Task: estimate the DFT-r2SCAN result for IrSe₂Th₃ [C2/m].
Answer: ρ 10.53 g/cm^3, E_hull (compound itself excluded from the hull) -15 meV per atom, cohesion energy 6.58 eV atom⁻¹ and density of states at the Fermi energy 0.46 per eV per atom

Task: estimate the DFT-r2SCAN result for Ba3Ce2O7 [I4/mmm].
Answer: ρ 6.05 g/cm^3, E_hull (compound itself excluded from the hull) 31 meV per atom and cohesion energy 6.12 eV atom⁻¹

Task: estimate the r2SCAN+rVV10 result for GaInTe₄Tl₂ [I4̄2m].
Answer: ρ 7.21 g/cm^3, E_hull (compound itself excluded from the hull) 3 meV per atom and cohesion energy 3.01 eV atom⁻¹

Q: What does DFT-r2SCAN give for GdYO2 [P63/mmc]?
A: The ρ is 6.30 g/cm^3, the E_hull (compound itself excluded from the hull) is 98 meV per atom, the cohesion energy is 6.55 eV atom⁻¹ and the density of states at the Fermi energy is 0.07 per eV per atom.

Q: What does r2SCAN+rVV10 give for Ge₁₆In₁₅RhTe₄₈ [P312]?
A: The ρ is 5.98 g/cm^3, the E_hull (compound itself excluded from the hull) is 4 meV per atom and the cohesion energy is 3.15 eV atom⁻¹.

Task: estimate the DFT-r2SCAN result for LiO₄Sc₃ [Pm3̄m].
Answer: ρ 4.13 g/cm^3, E_hull (compound itself excluded from the hull) 20 meV per atom, cohesion energy 6.33 eV atom⁻¹ and density of states at the Fermi energy 0.20 per eV per atom

Q: What does r2SCANh give for Ba₇Cu₁₆HoO₁₆ [I4̄2m]?
A: The ρ is 6.22 g/cm^3 and the E_hull (compound itself excluded from the hull) is 81 meV per atom.

Q: What does DFT-r2SCAN give for ZnGa4Sb4Te [R3m]?
A: The ρ is 5.52 g/cm^3, the E_hull (compound itself excluded from the hull) is 13 meV per atom and the cohesion energy is 2.81 eV atom⁻¹.

Q: What does DFT-r2SCAN give for SrCu3Al5 [Cmcm]?
A: The ρ is 4.32 g/cm^3, the E_hull (compound itself excluded from the hull) is 50 meV per atom, the cohesion energy is 3.78 eV atom⁻¹ and the density of states at the Fermi energy is 0.30 per eV per atom.

Task: estimate the r2SCAN+rVV10 result for Br₃NbSe [P2/c].
Answer: ρ 4.83 g/cm^3, E_hull (compound itself excluded from the hull) -2 meV per atom and cohesion energy 3.77 eV atom⁻¹

Q: What does DFT-r2SCAN give for CuO₂Pd [Pmmm]?
A: The ρ is 7.19 g/cm^3, the E_hull (compound itself excluded from the hull) is 47 meV per atom, the cohesion energy is 4.08 eV atom⁻¹ and the density of states at the Fermi energy is 0.28 per eV per atom.

Q: What does DFT-PBEsol give for In₄Mg₆Sr [P6̄m2]?
A: The ρ is 4.19 g/cm^3, the E_hull (compound itself excluded from the hull) is 22 meV per atom and the density of states at the Fermi energy is 0.33 per eV per atom.